Computed values

| Compound | Symmetry | Case | Functional | Remark | Result |
|---|---|---|---|---|---|
| isolated Ta⁰–Os⁰ atom pair | - | lowest-energy electronic solution found, vs. two non-interacting atoms | scalar-relativistic ωB97M-V | not checked against measurements; lacks spin-orbit coupling, which matters here | pair interaction energy at an interatomic distance of 1.1 Å 159.9 eV; pair interaction energy at an interatomic distance of 1.2 Å 94.37 eV; pair interaction energy at an interatomic distance of 1.3 Å 54.41 eV; pair interaction energy at an interatomic distance of 1.4 Å 29.95 eV; pair interaction energy at an interatomic distance of 1.5 Å 15.06 eV; pair interaction energy at an interatomic distance of 1.6 Å 6.164 eV |
| V | Im-3m, no. 229 | nitrogen interstitial (N_i), at 1 bar N2, assuming no compound formation | r²SCAN+rVV10 on rescaled r²SCAN geometries | the same calculation in r2SCAN missed its lab check on heats of solution; run without spin, though r2SCAN would give the crystal moments; beyond the dilute limit, so only a formal value | log₁₀ solubility of N (N/host atomic ratio) at 100 °C 41.8; log₁₀ solubility of N (N/host atomic ratio) at 400 °C 21.3; log₁₀ solubility of N (N/host atomic ratio) at 800 °C 11.9 |
| gas-phase reaction NiCl → Ni + Cl | - | - | a collision-limit estimate on CCSD(T)//PBE0-D3(BJ) | not checked against measurements; a ground state's spin is unsure; a large T1 diagnostic | upper bound on log10(k∞/s⁻¹) at 200 °C -22.6; upper bound on log10(k∞/s⁻¹) at 300 °C -16.0; upper bound on log10(k∞/s⁻¹) at 400 °C -11.4 |
| HfCl4 precursor or reactant on an unpassivated α-Al2O3(0001) surface | - | coverage 0.73 per nm², reacted: split into HfCl3 (on Al and O) and Cl (on Al), 1 Hf-Cl bond opened | rev-vdW-DF2//r²SCAN+rVV10 | not checked against measurements; other products may be lower | ΔE_ads, reactive, from the gas phase (exothermic < 0) -4.08 eV |
| surface reaction CH2CCH* + O* ⟶ CHCCH* + OH* on the W(110) slab | - | - | harmonic transition-state theory on RPBE//rev-vdW-DF2 | - | base-10 logarithm of the per-site forward rate constant in s⁻¹ at 200 °C and unit coverages -5.3; base-10 logarithm of the per-site forward rate constant in s⁻¹ at 300 °C and unit coverages -2.1; base-10 logarithm of the per-site forward rate constant in s⁻¹ at 400 °C and unit coverages 0.2; log10 kb (s⁻¹ per site, unit coverages) at 300 °C 8.1 |
| bare Mo(110) | - | MoO2Cl2 adsorbed on a full inhibitor layer of benzenethiol (bound by PhSH → C6H5* + S* + ½ H2; 2.0 per nm²), less one molecule per cell,, 1.54 nm² cell | transition-state theory on optB88-vdW//r²SCAN+rVV10 | not checked against measurements; with estimated vibrations | Arrhenius Ea for molecular desorption at 400 °C 4.55 eV; log10 of the molecular desorption rate constant in s⁻¹ at 250 °C -25.7; log10 of the molecular desorption rate constant in s⁻¹ at 400 °C -15.9; log10 of the molecular desorption rate constant in s⁻¹ at 550 °C -9.7 |
| amorphous InGaZnO4 | - | one H2 molecule | PBE0-D3(BJ) on r²SCAN+rVV10 geometries | not checked against measurements; a learned potential made the glass; for the intact gas, which may also react with the glass; in some cells the energy may include a settling of the glass | binding energy at the deepest site in the host (free gas as zero, negative if bound, median across 5 cells) 0.16 eV |
| m-ZrO2 | - | interstitial titanium (Ti_i) diffusion, path: the lowest for long-range travel along one line, charge +4 | r²SCAN | a rival form or path lies close; not checked against measurements | diffusion barrier at -1.5% volume change under isotropic (hydrostatic) strain 2.284 eV; migration barrier Em (ε_biaxial = -2%, (001) plane) 2.176 eV; migration energy at -1% strain under uniaxial stress along [100] 2.182 eV |
| isolated Mg⁰–Y⁰ atom pair | - | lowest electronic state found, unrestricted calculation | scalar-relativistic r²SCAN | - | total spin squared ⟨S²⟩ at an interatomic distance of 0.5 Å 0.76; total spin squared ⟨S²⟩ at an interatomic distance of 0.6 Å 0.75; total spin squared ⟨S²⟩ at an interatomic distance of 0.7 Å 0.75; total spin squared ⟨S²⟩ at an interatomic distance of 0.8 Å 0.76; total spin squared ⟨S²⟩ at an interatomic distance of 0.9 Å 0.76; total spin squared ⟨S²⟩ at an interatomic distance of 1 Å 3.85 |
| bare Cu2O(111) surface | - | ordered monolayer of the carboxylic acid C13H10O2 (R-COOH → RCOO* + H*, R = biphenyl-4-yl, H* on a surface anion), 4.84 molecules/nm², 3 per cell | optB88-vdW on rev-vdW-DF2 geometries | this kind of calculation missed its lab check; such changes were mostly too negative; a non-stoichiometric surface may be more stable; not every molecule is bonded to the surface; protons moved, so the layer isn't quite the equation's product; includes a rearrangement of the surface | coating-induced vacuum level shift without band bending -2.02 eV |
| amorphous organosilica (SiCOH) with a quarter of its siloxane linkages replaced by Si-CH2-Si (represented by Si32C16O48H32) | - | reaction Si-C + HF → Si-F + H-C of one molecule with one Si-C bond, scissile bond of 1.86 Å chosen to give a low-energy transition structure, attacked Si center bearing 2 O and 2 C, departing C bearing 2 H and 2 Si, angled 105°, 106° and 126° from that bond | r²SCAN+rVV10 | not checked against measurements; the glass is a bond-switching model | energy of the unreacted molecule adjacent to the bond vs. the isolated molecule and guest-free glass -0.47 eV |
| gas-phase fragmentation of the GeCl3(OCH2CF3)⁻ anion to Cl⁻ and neutral GeCl2(OCH2CF3) | - | - | ωB97M-V//ωB97X-D3(BJ) | not checked against measurements | dissociation energy at 0 K 2.20 eV |